Calculated properties

Within HSE06, Na3AgZr2Se6 (C2/m) is found to have a theoretical band gap of 1.7 eV.
Within HSE06, K3MgNi2F9 (P-3m1, trigonal) is found to have a theoretical band gap of 6.5 eV.